Calculated properties

Q: What does rev-vdW-DF2 give for solid Al2I6 (molecular crystal, space group P21/c, 2 formula units per primitive cell) (remark: this method missed its lab check on differences between like compounds; melting and decomposition are ignored; a very soft mode may overstate the entropy and pressure; this functional's sublimation energies depend on the pseudopotentials)?
A: The log₁₀[p_vap(25 °C)/Pa] is -4.7, the log₁₀[p_vap(125 °C)/Pa] is 0.4, the log₁₀[p_vap(175 °C)/Pa] is 2.1, the log₁₀[p_vap(225 °C)/Pa] is 3.5 and the sublimation temperature at 1 Torr vapor pressure is 448 K.

Task: estimate the BEEF-vdW + harmonic transition-state theory on rescaled rev-vdW-DF2 geometries and vibrations result for B in-diffusion at Si-terminated C54 TiSi2(111) (axes a < b < c, 1.5 B atoms/nm², from its most stable site on the surface to that up to 2.15 Å deep) (remark: not checked against measurements; the clean surface is partly reconstructed).
Answer: log₁₀(k/s⁻¹) at 200 °C 3.6, log₁₀(k/s⁻¹) at 300 °C 5.2 and log₁₀(k/s⁻¹) at 400 °C 6.4

Q: What does HISS give for an O vacancy near the interface of SiO2 on Si(111) (3.8 Å into the amorphous SiO2 from interface 2, at a site bonded to 2 Si) (remark: one site in one model; one charge is only metastable; the same calculation in HSE06 missed its lab check)?
A: The E(+2/0) − E_V, with E_V of Si is -0.43 eV and the E(+1/0) − E_V, with E_V of Si is -1.34 eV.

Task: estimate the RPBE ΔSCF on r2SCAN+rVV10 geometries result for an S atom (bonded to H and C, and to Ru of the surface; donating an H bond to O) of intact adsorbed PhSH on (2×2)-O_hcp/Ru(0001) at θ_O = 0.25 (adsorbed at an areal density of 0.99/nm²) (remark: not checked against measurements; at best metastable, as a reacted form is lower).
Answer: core-level S 2p3/2 binding-energy shift (relative to S bonded to H and C in gaseous PhSH, after adding the adsorbate-free surface's work function) -0.78 eV

Task: estimate the r²SCAN result for Si3Ge (P-4m2) with Ga on 1.04% of the Si sites (3.8×10²⁰ cm⁻³) (ordered alloy, periodic array of neutral dopants, site beside 2 Si and 2 Ge, at the undoped r2SCAN lattice, site symmetry mm2) (remark: not checked against measurements; another form is close in energy, and other methods may prefer it).
Answer: average Ga nearest-neighbor distance 2.399 Å, shortest Ga nearest-neighbor distance 2.382 Å, largest first-shell Ga–neighbor separation 2.415 Å, shift of Ga away from its nominal lattice site 0.02 Å, mean NN distance d_NN of the replaced atom (undoped host) 2.379 Å and mean stress-free linear lattice strain 0.035 %

Q: What does harmonic transition-state theory on RPBE//rev-vdW-DF2 give for the elementary step AlH2(N(CH3)3)* → AlH(N(CH3)3)* + H* over the Al/Ir-terminated IrAl(110) slab (remark: a bond is so stretched that an adsorbate may be little more than its pieces)?
A: The log10 k_f(200 °C) in s⁻¹ is 11.4, the log10 k_f(300 °C) in s⁻¹ is 11.7, the log10 k_f(400 °C) in s⁻¹ is 11.9 and the log10 of the backward rate constant in site⁻¹ s⁻¹ at 300 °C and unit coverages is 9.6.

Q: What does r2SCAN + T-matrix and Boltzmann transport give for a B_Ga center in beta-gallium oxide (neutral, B off-center at the tetrahedral Ga site, defect concentration 1 × 10²⁰ cm⁻³) (remark: this method missed its lab check; the longest shear waves are probably too slow)?
A: The average mass-only phonon-defect scattering rate at 1 THz is 0.054 ns⁻¹.

Task: estimate the r2SCAN+rVV10 result for the reaction Si-CH3 + HCl → Si-Cl + CH4 of one molecule with one Si-CH3 bond in hydrogenated amorphous SiCN with 39 atomic percent hydrogen (simulated as Si36N22C28H54) (arithmetic mean across 3 typical bonds) (remark: barely checked against measurements; the glass is a bond-switching model; probably about 0.2 eV too low, to judge by coupled cluster on molecules; many such bonds gave no path; at some sites a higher saddle may lie on the way).
Answer: energy of the activated complex relative to the free gas and the bare glass 1.18 eV and activation energy E_a from the lowest-energy pre-reaction state at the bond 1.67 eV